First-principles data

Calculations on YbCuAl2 [C2/m] with PBEsol (remark: doubtful: two programs disagree under PBEsol) yield a density of states N(E) averaged over approximately EF ± 0.4 eV of 2.587 states/eV per atom.
With rev-vdW-DF2, we obtain for the (100) surface of WRhPtNi [I-4m2] (9.5 Å film) a density of states N(E) averaged over approximately EF ± 0.2 eV of 1.023 states/eV per atom.
Calculations on Ni6AuAg3InSn [P3m1] with r2SCAN yield a Debye temperature derived from elastic moduli of 280.5 K.
With LDA, we obtain for the (110) surface of NiCuTe [F-43m] (8.2 Å film) a density of states N(E) averaged over approximately EF ± 0.2 eV of 0.535 states/eV per atom.
Calculations on Ba2CuSn3 [Fmmm] with SOGGA yield a density of states N(E) averaged over approximately EF ± 0.4 eV of 0.425 states/eV per atom.
Calculations on a rhenium atom occupying a chromium lattice site in Cr2GaC MAX phase [P63/mmc] (on 1 of 16 sublattice sites) with MACE-MPA-0 (machine-learned potential) yield a substitution energy E_sub of 0.37 eV.
Calculations on Ag3SbO4 [P4122] with r2SCAN yield a mean atomic volume of 14.0 Å^3/atom.
With OFR2, we obtain for VCrRuGa [F-43m] (remark: doubtful) a net spin moment of 0.48 μB per atom.
With PBEsol+D3(BJ), we obtain for a neutral magnesium vacancy in MgAg2SiS4 [I-42m] (supercell size: 32 atoms) a net spin magnetization integrated over the cell of 0.054 Bohr magnetons and a largest local spin magnetic moment μ_spin of 0.003 Bohr magnetons.
With HSE06, we obtain for hexagonal MoSi2 a computed widest band gap in the vicinity of the Fermi level of 0.547 eV and a computed energy separation between the highest filled and lowest empty states of 0.547 eV.
Calculations on a neutral copper vacancy in Ac2CoCuO6 [C2/m] (40-site supercell, all Δμ = 0 relative to the elemental phases) with PBEsol yield a defect formation energy of 1.27 eV.
Calculations on the (100) surface of LaNi2SnP [P4/nmm] (10.6 Å film) with HSEsol (remark: doubtful: it includes the strain energy of another functional's geometry) yield a surface energy γ of 1.26 J/m².
With r2SCAN, we obtain for SrMgLaIn [F-43m] a lattice parameter along the a axis of 8.051 Å, a mass per unit volume of 4.655 g/cm3, a mean nearest-neighbour distance of 3.486 Å and a minimum atomic pair distance r_min of 3.486 Å.
Calculations on a neutral bromine vacancy (site 3 of 4) in MoBr3 [Pmmn] (in the bromine-rich limit, using a cell of 32 atoms) with r2SCAN+rVV10 (remark: doubtful: it includes the strain energy of another functional's geometry) yield a defect formation energy of 3.44 eV.
With PBEsol, we obtain for a (100) slab of In2Se5 [I4/m] (thickness t = 7.3 Å) an E_vac − E_CBM of 4.26 eV.
Calculations on a (110) slab of NiVO4 [C2/c] (thickness t = 13.6 Å) with EV93 (remark: doubtful: the run may have ended in a false, metastable or unconverged electronic or spin state) yield a net spin moment of 0.22 μB per atom.
With PBEsol, we obtain for TaTiNb5V5 [P2/m] a density of states N(E) averaged over approximately EF ± 0.4 eV of 1.515 states/eV per atom.
With HSE06, we obtain for Ba5TaNb3O15 [P3m1] (remark: doubtful: it includes the strain energy of another functional's geometry) a ΔE_mix vs. P-3m1 Ba5Ta4O15 and P-3m1 Ba5Nb4O15 of -4.938 meV atom⁻¹.
Calculations on Si4SeS3 [C2] with LDA (remark: doubtful: it relaxed to a cell whose proportions differ from the given one's by over 8%) yield a computed energy gap of 0.00 eV.
With r2SCAN, we obtain for a neutral tellurium vacancy (site 1 of 2) in Y4SiSbTe2 [P2/m] (supercell size: 32 atoms) a density of states N(E) averaged over approximately EF ± 0.4 eV of 0.318 states/eV per atom.
With mBEEF, we obtain for a sulfur atom occupying an oxygen lattice site (site 1 of 9) in TiO [Pm] (on 1 of 18 sublattice sites) a density of states N(E) averaged over approximately EF ± 0.4 eV of 0.278 states/eV per atom.
With PBEsol, we obtain for La4AlSbSe2 [P2/m] a mean atomic volume of 29.9 Å^3/atom.
With r2SCAN, we obtain for a neutral arsenic vacancy (site 2 of 4) in MgPd4As2 [P1] (supercell size: 28 atoms) a density of states N(E) averaged over approximately EF ± 0.4 eV of 0.374 states/eV per atom.
Calculations on Y6AsSb5 [C2/m] with PBEsol yield a mean atomic volume of 27.8 Å^3/atom.